| formula | space group | system | functional | remark | result |
|---|---|---|---|---|---|
| TiO2 in the rutile structure with Y on 1 of the Ti sites and Li on 1 of the interstitial sites in 16 formula units | - | lowest arrangement found, stress-free, space group P1, the ideal rutile cell's axes a ≤ b | r²SCAN+rVV10 | not checked against measurements; the rutile cell can't hold a distortion that may lower it | a-axis lattice constant 4.613 Å; unit-cell edge length b 4.663 Å; length of lattice vector c 2.983 Å; volume per formula unit 32.08 Å^3; largest departure of a unit-cell angle from 90° 0.5 deg |
| m-ZrO2 | - | Y at the Zr position next to Cl at the O position, charge -1, spin 1/2, on the O site with 3 Zr at a mean 2.09 Å, about C1 symmetry, nucleus: Zr with 7 O at 2.06 to 2.29 Å, 3.11 Å from the atom with the most spin | PBEsol on HSE06 geometries | hardly checked against measurements for such a metal; the orbital term is left out, and may be large; the isotropic part lacks core polarization | ⁹¹Zr anisotropic hyperfine coupling constant b (A∥ = a + 2b) -6.95 MHz |
| rutile GeO2:Sb (P42/mnm) with Sb_Ge on 6.25% of Ge sites, 2.2×10²¹ cm⁻³ | - | periodic array of neutral dopants, at the undoped r2SCAN lattice, no spin-orbit coupling | LAK on r²SCAN geometries | the same calculation in HSE06 missed its lab check | calculated shift in band-gap energy when the undoped host is given as many electrons, balanced by a uniform positive background charge 0.006 eV; increase in the optical gap ΔEg,opt (undoped host, equal electron density in jellium) 1.858 eV; electron effective mass from the plasma frequency (undoped host in jellium, same n) 0.551 mₑ; unscreened plasma energy Ep of the undoped host with an equal conduction-electron density on a uniform positive background 2.37 eV |
| substitutional W on an Ga site near the amorphous HfO2/amorphous InGaZnO4 interface | - | 1.4 Å into the amorphous InGaZnO4 from interface 1 | HISS | one site in one model; one charge is only metastable; includes a wider rearrangement of the stack | Fermi level above the amorphous InGaZnO4 VBM at which charge states +2 and +1 have equal formation energy 5.29 eV; Fermi level above the amorphous InGaZnO4 VBM at which charge states +2 and 0 have equal formation energy 4.66 eV |
| sapphire (Al2O3) | - | Tc at the Al position, charge 0, spin 1, about C1 symmetry, nucleus: Al with 6 O at 1.83 to 1.98 Å, 3.27 Å from the atom with the most spin | DD-PBE0 on HSE06 geometries | the isotropic part lacks core polarization | isotropic ²⁷Al HFCC 6.91 MHz; ²⁷Al dipolar hyperfine coupling b (A∥ = a_iso + 2b) 0.84 MHz |
| α-AlF3(01-12) at its fivefold site | - | ligand transfer F* + SiCl4 → Cl* + SiFCl3, which hands Cl to a top Al atom (originally bonded to 5 F; already with 1 Cl in place of as many F), 1.92 nm² cell | HSE06-D3(BJ)//r²SCAN+rVV10 | not checked against measurements | energy of the most stable bound configuration located relative to reactants at infinite separation -1.22 eV |
| bixbyite In2O3 | Ia-3 | Ir on In's site, charge +2, spin 1, on the In site with 6 O at a mean 2.18 Å, about Ci symmetry, nucleus: In with 6 O at 2.10 to 2.41 Å, 3.39 Å from the atom with the most spin, mean of 2 alike | r²SCAN on HSE06 geometries | the isotropic part lacks core polarization | A_iso(¹¹⁵In) 49.3 MHz; ¹¹⁵In dipolar hyperfine coupling T (A∥ = A_iso + 2T) 4.07 MHz |
| O at the Σ9 (221)[1-10] symmetric tilt grain boundary in bcc W | - | one solute atom per 0.90 nm² | DFT (r2SCAN) | this method missed its lab check | E_seg,min (from a bulk W interstitial site, negative if bound) -3.54 eV |